First-principles data

magnesium vanadium oxide MgV4O8 in C2, no. 5 by r2SCAN+U -> shortest V–O distance 1.77 Å, shortest Mg–O distance 1.97 Å